First-principles data

compound	case	theory	remark	r_min at 1000 eV [Å]	r_min at 3000 eV [Å]
isolated system of one neutral lithium atom and one neutral argon atom	energies in the center-of-mass system, collision at zero impact parameter, lowest state found	scalar-relativistic r2SCAN	not checked against measurements	0.2377	0.1243